First-principles data

At the one-shot HSE06 on r2SCAN+rVV10 orbitals and geometries level, a free-standing (110) slab of tetragonal (P42/nmc) Hf0.5Zr0.5O2 with 6 cation layers (2 H2O adsorbed on each side of the slab per 26 Å² cell, Hf and Zr on alternating planes, indexed to a 3.6 × 3.6 × 5.2 Å bulk cell) (remark: not checked against measurements; it may have no barrier to the lower form; sensitive to the arrangement of H; only metastable) shows an IP − IP_bare (each from the bulk valence band edge and averaged over both faces) of -2.12 eV. According to one-shot HSE06 on r2SCAN+rVV10 orbitals and geometries, a substrate-free ZrO2 film with a thickness of 6 cation layers, cut parallel to the (100) plane of the polar Pca21 crystal (c-axis polarization, 1 HF added to each side of the slab, in-plane cell area 26 Å²) (remark: not checked against measurements; sensitive to the arrangement of H) has an IP − IP_bare (each from the bulk valence band edge and averaged over both faces) of 0.21 eV.